Computed values

[r2SCAN] NbAu2 (space group P6/mmm): free-carrier plasma energy without interband screening = 4.66 eV, minimum unscreened plasma energy over polarizations = 3.02 eV, lowest plasmon energy ħω_pl = 11.64 eV, −ε_1/ε_2 at 633 nm = 0.20, solar-weighted absorptance of an optically thick sample = 39 %, visible light transmission (VLT) through a 10 nm film = 14 %
[r2SCAN+U] Ba3Mn2ScO9 (space group P-3m1): free-carrier plasma energy without interband screening = 1.44 eV, minimum unscreened plasma energy over polarizations = 1.05 eV, lowest plasmon energy ħω_pl = 0.83 eV, spectral width of the transmission window above the plasmon = 0.00 eV, solar-weighted absorptance of an optically thick sample = 80 %, visible light transmission (VLT) through a 10 nm film = 66 %
[r2SCAN] Sc3Mg2Pt3 (space group P63/mcm): free-carrier plasma energy without interband screening = 3.16 eV, minimum unscreened plasma energy over polarizations = 2.96 eV, lowest plasmon energy ħω_pl = 11.35 eV, −ε_1/ε_2 at 633 nm = 0.47, solar-weighted absorptance of an optically thick sample = 39 %, visible light transmission (VLT) through a 10 nm film = 34 %
[r2SCAN] Zr5Co2 (space group C2/c): free-carrier plasma energy without interband screening = 1.76 eV, minimum unscreened plasma energy over polarizations = 1.50 eV, lowest plasmon energy ħω_pl = 16.45 eV, solar-weighted absorptance of an optically thick sample = 41 %, visible light transmission (VLT) through a 10 nm film = 19 %, width of the hyperbolic frequency range = 0.00 eV